Calculated properties

With r2SCAN+rVV10, we obtain for chlorine trifluoride (Pnma, #62) an electric field gradient V_zz at Cl of -73.9 ×10²¹ V/m², a Cl quadrupolar asymmetry parameter η_Q of 0.07, a Cl quadrupolar coupling magnitude of 146 MHz and a highest nuclear quadrupole resonance frequency of chlorine of 73.1 MHz.
With r2SCAN+rVV10, we obtain for C₃₆H₃₀Cl₆Te₃ (R3̄, #148) an electric field gradient V_zz at Cl of 17.1 ×10²¹ V/m², a Cl quadrupolar asymmetry parameter η_Q of 0.07, a Cl quadrupolar coupling magnitude of 33.7 MHz and a highest nuclear quadrupole resonance frequency of chlorine of 16.9 MHz.
With DFT-r2SCAN, we obtain for Ga₂MgPd₂Sr (P3̄m1, #164) an electric field gradient V_zz at Ga of 5.02 ×10²¹ V/m², a Ga quadrupolar asymmetry parameter η_Q of 0.00, a Ga quadrupolar coupling magnitude of 20.8 MHz and a highest nuclear quadrupole resonance frequency of gallium of 10.4 MHz.
With DFT-r2SCAN, we obtain for YRu2Ge3 (Cmcm) an electric field gradient V_zz at Y of -3.60 ×10²¹ V/m² and an Y quadrupolar asymmetry parameter η_Q of 0.73.
Calculations on Ge₄Pd₄Pt₅ (I4/m, #87) with DFT-r2SCAN yield an electric field gradient V_zz at Pd of -5.11 ×10²¹ V/m², a Pd quadrupolar asymmetry parameter η_Q of 0.63, a Pd quadrupolar coupling magnitude of 81.5 MHz, a highest nuclear quadrupole resonance frequency of palladium of 22.9 MHz, an electric field gradient V_zz at Ge of 4.19 ×10²¹ V/m² and a Ge quadrupolar asymmetry parameter η_Q of 0.55.
Calculations on dicobalt germanide (Pnma, #62) with DFT-r2SCAN yield an electric field gradient V_zz at Ge of 7.69 ×10²¹ V/m², a Ge quadrupolar asymmetry parameter η_Q of 0.18, a Ge quadrupolar coupling magnitude of 36.5 MHz and a highest nuclear quadrupole resonance frequency of germanium of 6.06 MHz.
Calculations on Cl₆CuNaSn (P3̄1c, #163) with r2SCAN+rVV10 yield an electric field gradient V_zz at Na of -0.122 ×10²¹ V/m², a Na quadrupolar asymmetry parameter η_Q of 0.00, a Na quadrupolar coupling magnitude of 0.306 MHz, a highest nuclear quadrupole resonance frequency of sodium of 0.153 MHz, an electric field gradient V_zz at Cu of 0.58 ×10²¹ V/m² and a Cu quadrupolar asymmetry parameter η_Q of 0.00.
Calculations on Al₄MgRh₅ (P4/mmm, #123) with DFT-r2SCAN yield an electric field gradient V_zz at Mg of 0.19 ×10²¹ V/m², a Mg quadrupolar asymmetry parameter η_Q of 0.00, a Mg quadrupolar coupling magnitude of 0.909 MHz and a highest nuclear quadrupole resonance frequency of magnesium of 0.273 MHz.
With DFT-r2SCAN, we obtain for Nb₂Ru₃Zr (Cmmm, #65) an electric field gradient V_zz at Zr of -1.08 ×10²¹ V/m², a Zr quadrupolar asymmetry parameter η_Q of 0.88, a Zr quadrupolar coupling magnitude of 4.58 MHz, a highest nuclear quadrupole resonance frequency of zirconium of 1.24 MHz, an electric field gradient V_zz at Nb of -0.33 ×10²¹ V/m² and a Nb quadrupolar asymmetry parameter η_Q of 0.55.
Calculations on ZnTeO4 (C2/c) with DFT-r2SCAN yield an electric field gradient V_zz at Zn of 6.02 ×10²¹ V/m², a Zn quadrupolar asymmetry parameter η_Q of 0.89, a Zn quadrupolar coupling magnitude of 17.8 MHz, a highest nuclear quadrupole resonance frequency of zinc of 4.78 MHz, an electric field gradient V_zz at Te of -5.03 ×10²¹ V/m² and a Te quadrupolar asymmetry parameter η_Q of 0.66.
Calculations on MgNiO₆Y₂ (P2₁/c, #14) with r2SCAN+U yield an electric field gradient V_zz at Ni of 1.07 ×10²¹ V/m², a Ni quadrupolar asymmetry parameter η_Q of 0.10, a Ni quadrupolar coupling magnitude of 4.18 MHz and a highest nuclear quadrupole resonance frequency of nickel of 2.09 MHz.
With DFT-r2SCAN, we obtain for Ag2PdO2 (Immm) an electric field gradient V_zz at Ag of -10.0 ×10²¹ V/m², an Ag quadrupolar asymmetry parameter η_Q of 0.37, an electric field gradient V_zz at O of -2.50 ×10²¹ V/m², an O quadrupolar asymmetry parameter η_Q of 0.57, an O quadrupolar coupling magnitude of 1.55 MHz and a highest nuclear quadrupole resonance frequency of oxygen of 0.440 MHz.
Calculations on In₂Sn₃Sr₃ (Cmcm, #63) with DFT-r2SCAN yield an electric field gradient V_zz at In of -3.25 ×10²¹ V/m², an In quadrupolar asymmetry parameter η_Q of 0.82, an In quadrupolar coupling magnitude of 60.6 MHz and a highest nuclear quadrupole resonance frequency of indium of 9.53 MHz.
Calculations on Ag2CdGeS4 (Pna21) with DFT-r2SCAN yield an electric field gradient V_zz at Cd of -3.15 ×10²¹ V/m², a Cd quadrupolar asymmetry parameter η_Q of 0.96, an electric field gradient V_zz at Ge of 0.52 ×10²¹ V/m², a Ge quadrupolar asymmetry parameter η_Q of 0.51, a Ge quadrupolar coupling magnitude of 2.47 MHz and a highest nuclear quadrupole resonance frequency of germanium of 0.403 MHz.
Calculations on Al₂Pd₅Y₂Zr (P4/mbm, #127) with DFT-r2SCAN yield an electric field gradient V_zz at Y of 4.60 ×10²¹ V/m², an Y quadrupolar asymmetry parameter η_Q of 0.42, an electric field gradient V_zz at Zr of -3.74 ×10²¹ V/m², a Zr quadrupolar asymmetry parameter η_Q of 0.00, a Zr quadrupolar coupling magnitude of 15.9 MHz and a highest nuclear quadrupole resonance frequency of zirconium of 4.77 MHz.
With DFT-r2SCAN, we obtain for Li₂S₆Sc₂Ti (C2/m, #12) an electric field gradient V_zz at Li of -0.031 ×10²¹ V/m², a Li quadrupolar asymmetry parameter η_Q of 0.29, a Li quadrupolar coupling magnitude of 0.030 MHz, a highest nuclear quadrupole resonance frequency of lithium of 0.015 MHz, an electric field gradient V_zz at Sc of 0.60 ×10²¹ V/m² and a Sc quadrupolar asymmetry parameter η_Q of 0.34.
Calculations on KOH·4H₂O (P2₁/c, #14) with r2SCAN+rVV10 yield an electric field gradient V_zz at K of 2.65 ×10²¹ V/m², a K quadrupolar asymmetry parameter η_Q of 0.49, a K quadrupolar coupling magnitude of 3.87 MHz and a highest nuclear quadrupole resonance frequency of potassium of 2.01 MHz.
Calculations on AgIn₅S₄Se₄ (P4̄2m, #111) with r2SCAN+rVV10 yield an electric field gradient V_zz at Ag of -1.51 ×10²¹ V/m², an Ag quadrupolar asymmetry parameter η_Q of 0.00, an electric field gradient V_zz at Se of -24.6 ×10²¹ V/m², a Se quadrupolar asymmetry parameter η_Q of 0.29, an electric field gradient V_zz at S of -8.13 ×10²¹ V/m² and a S quadrupolar asymmetry parameter η_Q of 0.14.
With r2SCAN+U, we obtain for F₆Mn₂Ra (P3̄1m, #162) an electric field gradient V_zz at Ra of -9.07 ×10²¹ V/m², a Ra quadrupolar asymmetry parameter η_Q of 0.00, an electric field gradient V_zz at Mn of 0.56 ×10²¹ V/m², a Mn quadrupolar asymmetry parameter η_Q of 0.00, a Mn quadrupolar coupling magnitude of 4.44 MHz and a highest nuclear quadrupole resonance frequency of manganese of 1.33 MHz.
With DFT-r2SCAN, we obtain for Ag₃AuPd₂ (P3̄m1, #164) an electric field gradient V_zz at Ag of 2.45 ×10²¹ V/m² and an Ag quadrupolar asymmetry parameter η_Q of 0.34.
With r2SCAN+rVV10, we obtain for Na₃PaPb₂Se₆ (C2/m, #12) an electric field gradient V_zz at Pb of 0.98 ×10²¹ V/m², a Pb quadrupolar asymmetry parameter η_Q of 0.85, an electric field gradient V_zz at Pa of 3.65 ×10²¹ V/m² and a Pa quadrupolar asymmetry parameter η_Q of 0.89.
With DFT-r2SCAN, we obtain for Rh₂Sb₂VY (Pmn2₁, #31) an electric field gradient V_zz at Y of -2.12 ×10²¹ V/m², an Y quadrupolar asymmetry parameter η_Q of 0.23, an electric field gradient V_zz at V of -1.00 ×10²¹ V/m², a V quadrupolar asymmetry parameter η_Q of 0.12, a V quadrupolar coupling magnitude of 1.25 MHz and a highest nuclear quadrupole resonance frequency of vanadium of 0.268 MHz.
Calculations on Ca₅Sr (P4/mmm, #123) with DFT-r2SCAN yield an electric field gradient V_zz at Sr of -1.32 ×10²¹ V/m², a Sr quadrupolar asymmetry parameter η_Q of 0.00, a Sr quadrupolar coupling magnitude of 9.70 MHz and a highest nuclear quadrupole resonance frequency of strontium of 1.62 MHz.
Calculations on In₃La₃Zn (C2/m, #12) with DFT-r2SCAN yield an electric field gradient V_zz at Zn of 2.86 ×10²¹ V/m², a Zn quadrupolar asymmetry parameter η_Q of 0.54, a Zn quadrupolar coupling magnitude of 8.44 MHz and a highest nuclear quadrupole resonance frequency of zinc of 2.41 MHz.
Calculations on monoclinic strontium zinc tungstate with DFT-r2SCAN yield an electric field gradient V_zz at Sr of -3.32 ×10²¹ V/m², a Sr quadrupolar asymmetry parameter η_Q of 0.57, a Sr quadrupolar coupling magnitude of 24.5 MHz, a highest nuclear quadrupole resonance frequency of strontium of 3.98 MHz, an electric field gradient V_zz at Zn of 0.34 ×10²¹ V/m² and a Zn quadrupolar asymmetry parameter η_Q of 0.18.
With r2SCAN+rVV10, we obtain for Ba₂CdI₂O₂ (C2/m, #12) an electric field gradient V_zz at O of 8.30 ×10²¹ V/m², an O quadrupolar asymmetry parameter η_Q of 0.00, an O quadrupolar coupling magnitude of 5.14 MHz, a highest nuclear quadrupole resonance frequency of oxygen of 1.54 MHz, an electric field gradient V_zz at I of 6.45 ×10²¹ V/m² and an I quadrupolar asymmetry parameter η_Q of 0.96.
With DFT-r2SCAN, we obtain for CrMn₂Nb₃ (P4/mmm, #123) an electric field gradient V_zz at Cr of 1.42 ×10²¹ V/m², a Cr quadrupolar asymmetry parameter η_Q of 0.00, a Cr quadrupolar coupling magnitude of 5.15 MHz, a highest nuclear quadrupole resonance frequency of chromium of 2.58 MHz, an electric field gradient V_zz at Mn of -0.63 ×10²¹ V/m² and a Mn quadrupolar asymmetry parameter η_Q of 0.00.
Calculations on AsCl₆KPb (P312, #149) with r2SCAN+rVV10 yield an electric field gradient V_zz at K of -0.054 ×10²¹ V/m², a K quadrupolar asymmetry parameter η_Q of 0.00, a K quadrupolar coupling magnitude of 0.079 MHz, a highest nuclear quadrupole resonance frequency of potassium of 0.040 MHz, an electric field gradient V_zz at Pb of 7.67 ×10²¹ V/m² and a Pb quadrupolar asymmetry parameter η_Q of 0.00.
With DFT-r2SCAN, we obtain for Au₇GaSb₂Sn₂ (I4/mmm, #139) an electric field gradient V_zz at Ga of 3.43 ×10²¹ V/m², a Ga quadrupolar asymmetry parameter η_Q of 0.00, a Ga quadrupolar coupling magnitude of 14.2 MHz, a highest nuclear quadrupole resonance frequency of gallium of 7.09 MHz, an electric field gradient V_zz at Sn of -16.2 ×10²¹ V/m² and a Sn quadrupolar asymmetry parameter η_Q of 0.00.
With DFT-r2SCAN, we obtain for AgC₂Li (P6̄m2, #187) an electric field gradient V_zz at C of -4.86 ×10²¹ V/m² and a C quadrupolar asymmetry parameter η_Q of 0.00.
With DFT-r2SCAN, we obtain for CoNi3Rh3 (P63/m) an electric field gradient V_zz at Co of -0.55 ×10²¹ V/m², a Co quadrupolar asymmetry parameter η_Q of 0.00, a Co quadrupolar coupling magnitude of 5.55 MHz, a highest nuclear quadrupole resonance frequency of cobalt of 1.19 MHz, an electric field gradient V_zz at Ni of 1.39 ×10²¹ V/m² and a Ni quadrupolar asymmetry parameter η_Q of 0.75.
Calculations on HfNiSi₃ (Cmmm, #65) with DFT-r2SCAN yield an electric field gradient V_zz at Hf of -3.50 ×10²¹ V/m², a Hf quadrupolar asymmetry parameter η_Q of 0.20, a Hf quadrupolar coupling magnitude of 286 MHz, a highest nuclear quadrupole resonance frequency of hafnium of 60.9 MHz, an electric field gradient V_zz at Ni of 1.28 ×10²¹ V/m² and a Ni quadrupolar asymmetry parameter η_Q of 0.19.